{"compound": "α-quartz silica", "space_group": "P3_221", "system": "hydrogen at an interstitial site, charge +1, C1 symmetry, local vibrational mode: the 2nd highest of 2, a bend or wag of H across its bond to O", "method": "r2SCAN", "remark": "may depend on the cell's size and k-points", "change in harmonic vibrational frequency on ¹⁸O labelling of one ¹⁶O lying 1.00 Å from the H of the defect [cm^-1]": -6.2}
{"compound": "β-Si3N4", "space_group": "P63/m", "system": "B on Si's site next to C on Si's site, charge 0, C1 symmetry, local vibrational mode: the 3rd highest of 5, in a phonon gap", "method": "r2SCAN", "remark": "its lab check passed, but had no case like this", "harmonic vibrational frequency shift on substituting ¹⁰B for the defect's ¹¹B [cm^-1]": 3.9}
{"compound": "monoclinic hafnium oxide", "space_group": "P2_1/c", "system": "indium–silicon defect pair (In_Hf–Si_Hf), charge -1, C1 symmetry, local vibrational mode: the 2nd highest of 2, mainly a stretch of O-Si", "method": "r2SCAN", "remark": "its lab check passed, but had no case like this; may lie within the host's longitudinal optical band", "change in harmonic wavenumber when the defect's silicon-28 atom is replaced by silicon-30 [cm^-1]": -6.5, "change in harmonic vibrational frequency on ¹⁸O labelling of one ¹⁶O lying 1.66 Å from the Si of the defect [cm^-1]": -23.8}
{"compound": "diamond cubic silicon", "system": "hydrogen–oxygen defect pair (H_i–O_i), charge -1, Cs symmetry, local vibrational mode: the highest of 5, mainly a stretch of Si-H", "method": "r2SCAN", "change in harmonic wavenumber upon deuteration at the defect's H site [cm^-1]": -391.8, "harmonic frequency ratio r = ω(H)/ω(D) for deuterium substitution of the defect's hydrogen": 1.397, "²⁸Si→³⁰Si isotope shift of the harmonic frequency for one Si atom 1.63 Å from the defect's H [cm^-1]": -1.0}
{"compound": "4H-silicon carbide", "system": "boron–carbon defect pair (B_Si–C_Si), 4H polytype, charge +1, C1 symmetry, local vibrational mode: the highest of 5 found about its light atoms, mainly a stretch of C-C", "method": "r2SCAN", "remark": "the structure may be metastable in r2SCAN; the structure changed as it relaxed; further local modes may be missing", "harmonic vibrational frequency shift on substituting ¹³C for the defect's ¹²C [cm^-1]": -20.7, "change in harmonic wavenumber when one carbon-12 atom 1.50 Å from the defect's carbon is replaced by carbon-13 [cm^-1]": -15.6}
{"compound": "alpha-gallium nitride", "system": "nitrogen-on-gallium antisite, charge +1, C3v symmetry, local vibrational mode: the 2nd highest of 5, mainly a stretch of N-N, degenerate, in a phonon gap", "method": "r2SCAN", "remark": "its lab check passed, but had no case like this", "harmonic wavenumber shift Δν for ¹⁵N-for-¹⁴N substitution at the defect's nitrogen atom [cm^-1]": -2.8, "change in harmonic vibrational wavenumber when one ¹⁴N lying 1.51 Å from the defect's nitrogen is replaced by ¹⁵N [cm^-1]": -6.1}
{"compound": "α-alumina", "space_group": "R-3c", "system": "carbon–vacancy defect pair (C_Al–V_Al), charge -2, C3 symmetry, local vibrational mode: the highest of 2, 2-fold degenerate", "method": "r2SCAN", "remark": "its lab check passed, but had no case like this", "harmonic vibrational frequency shift on substituting ¹³C for the defect's ¹²C [cm^-1]": -42.7}